Within r²SCAN + SOC, electrons in BaBiNbO6 in P-31c is found to have a Seebeck coefficient (1e+18 cm⁻³ doping, 900 K) of -652 uV/K, a Seebeck coefficient (1e+19 cm⁻³ doping, 900 K) of -453 uV/K, a Seebeck coefficient (1e+20 cm⁻³ doping, 900 K) of -257 uV/K and a Seebeck coefficient (1e+21 cm⁻³ doping, 900 K) of -75 uV/K.